Simulation summary

[HISS] oxygen vacancy with incorporated nitrogen near the interface between amorphous HfO2 and the amorphous In3GaZn2O8 beneath it, 0.5 Å into the a-In3GaZn2O8 from interface 1 (remark: one site in one model; a metastable level in HSE06; the glass itself may hold the carrier; the passivant doesn't stay bonded at the defect; includes a wider rearrangement of the stack; its depth differs with its charge; the same calculation in HSE06 missed its lab check): E(+5/+4) − E_V, with E_V of amorphous In3GaZn2O8 = 2.43 eV
[r2SCAN] C on O's site with added H near the interface of amorphous Al2O3 on amorphous In3GaZn2O8, 0.3 Å into the amorphous Al2O3 from interface 1 (remark: one site in one model; one charge is only metastable; the glass itself may hold the carrier; includes a wider rearrangement of the stack; its depth differs with its charge; the same calculation in HSE06 missed its lab check): E(+3/-1) − E_V, with E_V of amorphous In3GaZn2O8 = 2.02 eV, E(+2/+1) − E_V, with E_V of amorphous In3GaZn2O8 = 1.59 eV